Calculated properties

Q: What does BEEF-vdW give for Zn2ScPd2 (space group C2/m) (on the lattice of Mg2ScPd2)?
A: The calculated E_g is 0.00 eV.